Calculated properties

[MACE-MPA-0 (machine-learned potential)] Sr3Ag (R-3c): atomic volume = 47.1 A^3/atom
[MACE-MPA-0 (machine-learned potential)] Mg2MoPd9 (P4/mmm), neutral Mo vacancy, 48-atom cell, from the pure elements: formation enthalpy = 1.03 eV
[r2SCAN] ZnSiSb2 (I-42d, No. 122), As dopant on a Sb site, 1 of 32 replaced: substitutional energy = -0.32 eV
[PET-OMat-S (machine-learned potential)] (110)-oriented Heusler TmAg2In surface, film thickness 9.7 Å: specific surface energy = 0.92 J m⁻²